DFT results

| crystal | space group | system | theory | remark | result |
|---|---|---|---|---|---|
| Hf-Ti compound HfTi2 | P6/mmm, no. 191 | - | r²SCAN | - | density ρ 7.93 g/cm^3; formation energy ΔE_cp relative to the most competing phases -17 meV/atom; cohesive energy E_c 5.26 eV/atom; density of states at the Fermi level 0.57 per eV per atom |
| Al6C3N2 | R-3m | - | r²SCAN | - | elongation of the crystal's equilibrium form 1; flatness of the minimum-surface-energy crystal shape 1.2; dominant facet family's share of the equilibrium crystal shape (ECS) area 56 %; weighted surface energy of the Wulff shape 1.41 J m⁻²; formation energy of a 5 nm nanoparticle -0.492 eV/atom |
| potassium copper oxide KCuO | I4/mmm, no. 139 | - | r²SCAN | - | bulk elastic modulus 35 GPa |
| sodium dysprosium oxide NaDyO2 | C2/c, no. 15 | - | GW (G0W0 from r2SCAN) | 4f levels left out | theoretical electronic band gap 6.7 eV |
| Li-Mg-Ga compound Li6MgGa2 | P-3m1, no. 164 | - | r2SCAN+rVV10 | - | cell volume per atom 16 A^3/atom |
| barium palladium germanide BaPd2Ge | Pmmn, no. 59 | - | r²SCAN | - | cell volume per atom 24 A^3/atom |
| K2Mn3F8 | Cmmm | - | r2SCAN+U | - | cell volume per atom 15 A^3/atom |
| lithium samarium tungsten oxide LiSmW2O8 | P-1, no. 2 | - | r²SCAN | 4f moments left out | magnetic moment per atom 0.0 μB per atom |
| Fe3NbNi2O24P6 | R3, no. 146 | - | r2SCAN+U | - | density ρ 3.61 g/cm^3; formation energy ΔE_cp relative to the most competing phases 26 meV/atom |
| La-Nb-Al compound La23NbAl72 | P-6m2, no. 187 | no spin | r²SCAN | - | ΔE_f -0.5 eV/atom |
| Gd2I2Si | P-3m1, no. 164 | - | r²SCAN | - | cell volume per atom 35 A^3/atom |
| sodium gold selenide Na3AuSe2 | R-3c, no. 167 | (11-20) surface plane | r2SCAN+rVV10 | - | surface energy per unit area 0.4 J m⁻² |
| yttrium aluminum vanadium oxide Y11Al20VO48 | F222, no. 22 | - | HSE06 | - | theoretical direct band gap 4.18 eV |
| petedunnite (CaO6Si2Zn) | - | - | r²SCAN | with a line 85% as strong at 950 cm⁻¹ | frequency of the most intense infrared-active mode 864 cm^-1 |
| La2SbTe3 | P4/nmm, no. 129 | neutral tellurium vacancy | r2SCAN+rVV10 | - | net moment change per monovacancy (ΔM_vac) 0.00 μ_B |
| Cd4SSe2Te | I-42m, no. 121 | - | r2SCAN with spin-orbit coupling | - | coefficient of the k-linear term in the conduction-band-edge spin splitting calculated with r2SCAN 0.00 eV Å; Rashba contribution to the spin texture at the conduction band edge (r2SCAN) 0.00 %; valence-band-edge valley splitting calculated with r²SCAN 0.000 meV |
| Nb-Ru-Zn compound Nb3Ru4Zn | P4/mmm, no. 123 | (103) surface plane | r²SCAN | - | surface energy per unit area 2.6 J m⁻² |
| beta-As2Te3 | R-3m | - | r2SCAN+D4 | - | sliding energy barrier 2.09 meV Å⁻²; interlayer sliding barrier (at the harder gap if there are two) 2.09 meV Å⁻² |
| zirconium oxide Zr3O | R32, no. 155 | - | LDA | - | G-modulus 68 GPa; modulus of elasticity in tension 178 GPa |
| sodium thallium selenide NaTl3Se4 | P4/mcc, no. 124 | - | HSE06 | - | theoretical electronic band gap 1.5 eV |
| magnesium aluminum selenide Mg3Al2Se6 | R3, no. 146 | neutral magnesium vacancy | r2SCAN+rVV10 | - | net moment change per monovacancy (ΔM_vac) 0.00 μ_B |
| yttrium iridium oxide Y6Ir2O | P2_1/c, no. 14 | (001) surface plane | r²SCAN | - | DFT-r2SCAN adsorption energy of atomic hydrogen -1.188 eV; r²SCAN adsorption energy of CO -2.74 eV; ΔE(H*) − ΔE(CO*) computed with r2SCAN 1.55 eV |
| barium tin tantalum oxide Ba7SnTa32O88 | P312, no. 149 | - | HSE06 | - | theoretical band-gap energy (incl. SOC) 3.30 eV |
| ZnAlBiTe | R3m | - | r2SCAN+rVV10 | with spin-orbit coupling | formation energy ΔE_cp relative to the most competing phases 48 meV/atom |